DFT results

DFT-r2SCAN run on La₂YAl₃ in Cmmm finished: Y-site V_zz = 0.99 ×10²¹ V/m², Y-site field-gradient asymmetry parameter = 0.58
DFT-HSE06 run on KCd₄P₃ in R3̄m finished: calculated minimum direct band gap = 0.62 eV, calculated energy gap including spin-orbit interaction = 0.60 eV